{"compound": "NbBGe2", "space_group": "R3m", "system": "at 10 GPa", "method": "DFT-PBEsol", "lattice constant a [Å]": 3.118, "lattice constant c [Å]": 20.01, "density [g/cm³]": 7.361, "mean distance to the nearest neighbour [Å]": 2.326, "shortest distance from B to its first shell of neighbours [Å]": 2.176, "longest distance from B to its first shell of neighbours [Å]": 2.247}
{"compound": "ReWS2Se2", "space_group": "P-6m2", "system": "-1% uniaxial strain along [1-100]", "method": "PBE+D3(BJ)", "lattice constant a [Å]": 3.130, "lattice constant c [Å]": 12.66, "density [g/cm³]": 9.104, "mean distance to the nearest neighbour [Å]": 2.467, "shortest distance from W to its first shell of neighbours [Å]": 2.403, "longest distance from W to its first shell of neighbours [Å]": 2.409}
{"compound": "alpha-Zn3P2", "space_group": "P42/nmc", "method": "DFT-PBE", "lattice constant a [Å]": 8.121, "lattice constant c [Å]": 11.43, "density [g/cm³]": 4.547, "mean distance to the nearest neighbour [Å]": 2.365, "experiment": "a = 8.097, c = 11.45 Å (tetragonal), density 4.7 g/cm³ (tetragonal)"}
{"compound": "LaLuTa2O8", "space_group": "No. 5", "method": "DFT-PBE", "lattice constant a [Å]": 7.103, "lattice constant b [Å]": 11.21, "lattice constant c [Å]": 5.124, "density [g/cm³]": 8.549, "mean distance to the nearest neighbour [Å]": 1.984, "β of the conventional cell [°]": 130.1}
{"compound": "kesterite CZTS", "system": "-0.8% biaxial strain in the (001) plane", "method": "DFT-r2SCAN", "lattice constant a [Å]": 5.370, "lattice constant c [Å]": 10.93, "density [g/cm³]": 4.632, "mean distance to the nearest neighbour [Å]": 2.317, "shortest distance from S to its first shell of neighbours [Å]": 2.294, "longest distance from S to its first shell of neighbours [Å]": 2.434, "experiment": "unstrained Cu2ZnSnS4 (tetragonal, I-4): a = 5.436 Å, density 4.49 g/cm³ (directly measured density)"}
{"compound": "TiTaSi2", "space_group": "No. 25", "method": "DFT-PBEsol", "lattice constant a [Å]": 3.510, "lattice constant b [Å]": 3.774, "lattice constant c [Å]": 4.487, "density [g/cm³]": 7.963, "mean distance to the nearest neighbour [Å]": 2.585}
{"compound": "Zn2Sc2O5", "space_group": "P63/mmc", "system": "-0.75% biaxial strain in the (11-20) plane", "method": "DFT-PBE", "lattice constant a [Å]": 3.357, "lattice constant c [Å]": 22.95, "density [g/cm³]": 4.425, "mean distance to the nearest neighbour [Å]": 2.006, "shortest distance from Zn to its first shell of neighbours [Å]": 1.979, "longest distance from Zn to its first shell of neighbours [Å]": 2.046}
{"compound": "CdSn3O4", "space_group": "P4mm", "method": "PBE+D3(BJ)", "lattice constant a [Å]": 3.916, "lattice constant c [Å]": 9.201, "density [g/cm³]": 6.267, "mean distance to the nearest neighbour [Å]": 2.230}
{"compound": "CaCoNiP2", "space_group": "No. 119", "system": "+3.6% uniaxial strain along [001]", "method": "DFT-PBEsol", "lattice constant a [Å]": 3.806, "lattice constant c [Å]": 9.692, "density [g/cm³]": 5.195, "mean distance to the nearest neighbour [Å]": 2.389, "shortest distance from Ca to its first shell of neighbours [Å]": 2.960, "longest distance from Ca to its first shell of neighbours [Å]": 3.081}
{"compound": "GaAlN2O8", "space_group": "C2", "system": "+1.6% biaxial strain in the (001) plane", "method": "DFT-PBE", "lattice constant a [Å]": 6.333, "lattice constant b [Å]": 6.559, "lattice constant c [Å]": 6.543, "density [g/cm³]": 3.088, "mean distance to the nearest neighbour [Å]": 1.458, "shortest distance from Ga to its first shell of neighbours [Å]": 1.872}
{"compound": "manganese selenide", "space_group": "No. 216", "system": "spins ferromagnetic", "method": "DFT (LDA)", "lattice constant a [Å]": 5.611, "density [g/cm³]": 5.035, "mean distance to the nearest neighbour [Å]": 2.430, "experiment": "MnSe (cubic, Fm-3m): density 5.59 g/cm³ (288 K); MnSe (β, zinc blende, F-43m): a = 5.88 Å"}
{"compound": "Na2YAuCl6", "space_group": "Fm-3m", "system": "at 6 GPa", "method": "DFT-PBE", "lattice constant a [Å]": 10.13, "density [g/cm³]": 3.479, "mean distance to the nearest neighbour [Å]": 2.736, "shortest distance from Cl to its first shell of neighbours [Å]": 2.522, "longest distance from Cl to its first shell of neighbours [Å]": 2.543, "change in volume [%]": -13.62}
{"compound": "MoSeTe", "space_group": "P-6m2", "method": "rev-vdW-DF2", "lattice constant a [Å]": 3.416, "lattice constant c [Å]": 13.54, "density [g/cm³]": 7.345, "mean distance to the nearest neighbour [Å]": 2.638, "shortest distance from Mo to its first shell of neighbours [Å]": 2.565, "longest distance from Mo to its first shell of neighbours [Å]": 2.712}
{"compound": "HfPtSe4", "space_group": "No. 164", "method": "rev-vdW-DF2", "lattice constant a [Å]": 3.736, "lattice constant c [Å]": 11.52, "density [g/cm³]": 8.224, "mean distance to the nearest neighbour [Å]": 2.602, "shortest distance from Pt to its first shell of neighbours [Å]": 2.526, "longest distance from Pt to its first shell of neighbours [Å]": 2.526}
{"compound": "ordered Si0.5Ge0.5", "space_group": "No. 51", "method": "DFT-PBEsol", "lattice constant a [Å]": 3.926, "lattice constant b [Å]": 3.935, "lattice constant c [Å]": 5.552, "density [g/cm³]": 3.900, "mean distance to the nearest neighbour [Å]": 2.388, "shortest distance from Si to another atom [Å]": 2.369}
{"compound": "Fe2IrPd5", "space_group": "No. 139", "system": "at 8 GPa", "method": "DFT-PBE", "lattice constant a [Å]": 5.378, "lattice constant c [Å]": 7.728, "density [g/cm³]": 12.42, "mean distance to the nearest neighbour [Å]": 2.689, "mean distance from the Pd site to its 12 nearest neighbours [Å]": 2.704}